{"compound": "MgV4O10", "space_group": "Amm2", "system": "at 300 K", "method": "r2SCAN+U", "median velocity of phonons carrying heat along the worst-conducting direction [km/s]": 2.8, "median phonon lifetime (heat-carrying modes, minimum-κ direction) [ps]": 5.8}
{"compound": "MoTe2", "space_group": "P21/m", "system": "at 300 K", "method": "r2SCAN+rVV10", "median velocity of phonons carrying heat along the worst-conducting direction [km/s]": 1.3, "median phonon lifetime (heat-carrying modes, minimum-κ direction) [ps]": 67}
{"compound": "Mn2TiTe6", "space_group": "C2/m", "system": "at 300 K", "method": "r2SCAN+rVV10", "median velocity of phonons carrying heat along the worst-conducting direction [km/s]": 0.94, "median phonon lifetime (heat-carrying modes, minimum-κ direction) [ps]": 34}
{"compound": "Sr2Ca2BiSbO", "space_group": "I4mm", "system": "at 600 K", "method": "r2SCAN+rVV10", "median vg (heat carriers, highest-κ direction) [km/s]": 2.0, "median lifetime of phonons carrying heat along the best-conducting direction [ps]": 6.8}
{"compound": "MgTiN2", "space_group": "Pnma", "system": "at 300 K", "method": "r2SCAN", "median velocity of phonons carrying heat along the worst-conducting direction [km/s]": 3.6, "median phonon lifetime (heat-carrying modes, minimum-κ direction) [ps]": 21}
{"compound": "NaCrSe2", "space_group": "R-3m", "system": "at 300 K", "method": "r2SCAN", "median vg (heat carriers, highest-κ direction) [km/s]": 1.8, "median lifetime of phonons carrying heat along the best-conducting direction [ps]": 9.1}
{"compound": "ZrAl8C7", "space_group": "R-3m", "system": "at 300 K", "method": "r2SCAN", "median velocity of phonons carrying heat along the worst-conducting direction [km/s]": 4.7, "median phonon lifetime (heat-carrying modes, minimum-κ direction) [ps]": 33}
{"compound": "BaSiP2", "space_group": "C2/c", "system": "at 300 K", "method": "r2SCAN+rVV10", "median velocity of phonons carrying heat along the worst-conducting direction [km/s]": 1.9, "median phonon lifetime (heat-carrying modes, minimum-κ direction) [ps]": 17}